Ti2CoSb (P21/m) was studied in PET-OMat-S (machine-learned potential), where its ΔEf equals -0.4 eV per atom.
PtNi₈ intermetallic (I4/mmm, no. 139) was studied in PET-OMat-S (machine-learned potential), where its ΔEf equals 0.0 eV per atom.
the ruthenium platinum nickel silicide RuPt₄NiSi₄ (Amm2, no. 38) was studied in BEEF-vdW, where its ΔEf equals -0.5 eV per atom.
CaMg₂La intermetallic (Fm-3m, no. 225) was studied in DFT-PBEsol, where its ΔEf equals -0.1 eV per atom.
Co₃IrNi₄ intermetallic (P4/mmm, no. 123) was studied in DFT-PBEsol, where its ΔEf equals 0.1 eV per atom.
Within vdW-DF, CuAgGa₂S₃Te (Cm, no. 8) (remark: doubtful: it includes the strain energy of another functional's geometry) is found to have a ΔEf of -0.5 eV per atom.
Be₂Hg₃Se₂Te₃ (R3m, no. 160) was studied in SCAN (remark: doubtful: it includes the strain energy of another functional's geometry), where its ΔEf equals -0.2 eV per atom.
Within PET-OMat-S (machine-learned potential), NbRuCoTi intermetallic (F-43m, no. 216) (remark: not the ground state) is found to have a ΔEf of -0.3 eV per atom.
Within rev-vdW-DF2, In₈Al intermetallic (I4/mmm, no. 139) (remark: doubtful: it includes the strain energy of another functional's geometry) is found to have a ΔEf of 0.1 eV per atom.
the strontium cobalt gallium oxide Sr₂CoGa₂O₆ (C2/m, no. 12) was studied in DFT-PBEsol, where its ΔEf equals -1.9 eV per atom.
Within DFT-r2SCAN, LaAu₅ intermetallic (F-43m, no. 216) is found to have a ΔEf of -0.5 eV per atom.
TiSnS₂Se₂ (P-3m1, no. 164) was studied in r2SCAN+D3(BJ), where its ΔEf equals -0.9 eV per atom.
Within RPA@r2SCAN, Mg2ScVO6 (R3) (remark: doubtful: it includes the strain energy of another functional's geometry) is found to have a ΔEf of -3.0 eV per atom.
C4H7N3S2 (P21/c) was studied in rMS-RPBEl (remark: doubtful: it includes the strain energy of another functional's geometry), where its ΔEf equals 0.1 eV per atom.
the bismuth ruthenium titanium oxide Bi₂RuTiO₆ (C2/m, no. 12) was studied in TPSS, where its ΔEf equals -1.5 eV per atom.
Within PET-OMat-S (machine-learned potential), the lanthanum palladium copper germanide La₂PdCuGe₂ (P-6m2, no. 187) is found to have a ΔEf of -0.8 eV per atom.